Calculated properties

Au4ZnGa (space group Cmc21) | DFT (r2SCAN) | Re(ε) at 633 nm -20 | imaginary part of the dielectric function at 633 nm 20
F6 Hg1 Pd1 Rb2 (space group Fm-3m) | DFT (r2SCAN) | average electron effective mass 0.80 mₑ
Ni1 O6 Pd1 U1 (space group P4_2nm) | r2SCAN+U | conduction-band effective mass parallel to the ab plane 3.3 mₑ | c-axis electron effective mass 30 mₑ
A15 Zr3Au | DFT (r2SCAN) | Re(ε) at 633 nm -16 | imaginary part of the dielectric function at 633 nm 25
Al1 F9 In2 (space group P321) | r2SCAN shifted to the HSE06 gap | direct absorption edge (α = 1 μm⁻¹) 7.55 eV | calculated absorption onset energy minus bandgap 0.56 eV | direct absorption edge (α = 10 μm⁻¹) 7.98 eV | direct contribution to the absorption coefficient at 589 nm 0.00 per μm | ideal solar cell efficiency for a 0.5 μm thick absorber with direct absorption only 0.0 %
Au1 Sr2 Zn1 (space group Amm2) | DFT (r2SCAN) | average Bader charge of Sr 1.27 e | average Bader charge of Au -1.67 e | average Bader charge of Zn -0.88 e
C11H9N3O2S (space group P2_1) | r2SCAN+rVV10 | n(N 2p) per atom summed over filled states 2.8 | normalized first moment of the occupied N 2p projected density of states about the VBM -6.42 eV | n(S 3p) per atom summed over filled states 3.7 | normalized first moment of the occupied S 3p projected density of states about the VBM -3.91 eV
FePt2Sn4 (space group R-3m) | DFT (r2SCAN) | n(Sn 5p) per atom summed over filled states 2.6 | Sn 5p-band center vs. EF (occupied states) -3.67 eV